{"formula": "Al(N(CH3)2)Cl2 adsorbed on Al/Rh-terminated RhAl(110)", "xc": "rev-vdW-DF2", "nearest-neighbour Al_ads–Rh_surf distance [angstrom]": 2.47, "shortest Al_ads–Al_surf distance [angstrom]": 2.81, "nearest-neighbour N_ads–Al_surf distance [angstrom]": 2.03, "nearest-neighbour Cl_ads–Rh_surf distance [angstrom]": 2.60, "intramolecular Al–N bond length of the adsorbed species [angstrom]": 1.96, "intramolecular C–N bond length of the adsorbed species [angstrom]": 1.48}